Computed values

Task: estimate the r2SCAN+rVV10 result for one CH4 molecule in Si32C16O48H32 supercell representing OSG (SiCOH) with one CH2 bridge per three oxygen bridges (at one cell's bottleneck, centred 1.63 Å from the nearest atom of the undisturbed glass, closest contact H to H 1.97 Å) (remark: the glass is a bond-switching model; one of the path's saddles is unconfirmed, so the barrier may be too low).
Answer: hop distance over the barrier 4.6 Å, maximum net host-atom displacement Δr_max for the jump 0.3 Å, saddle-point energy of that single hop relative to its higher-energy endpoint (lower-precision settings) 0.12 eV and ETS − E(deeper site) for that single hop at coarser settings 0.65 eV

Task: estimate the r2SCAN+rVV10 result for one Ar atom in amorphous SiOCN network in which 11% of the atoms are hydrogen (simulation cell Si40O40N18C10H14) (at one cell's bottleneck, in a ring of 9 Si, 2 C, 4 N and 3 O atoms, centred 1.92 Å from the nearest atom of the undisturbed glass, closest contact Ar to H 2.41 Å) (remark: the glass is a bond-switching model).
Answer: hop distance over the barrier 8.5 Å, maximum net host-atom displacement Δr_max for the jump 0.2 Å, saddle-point energy of that single hop relative to its higher-energy endpoint (lower-precision settings) 1.23 eV and ETS − E(deeper site) for that single hop at coarser settings 1.51 eV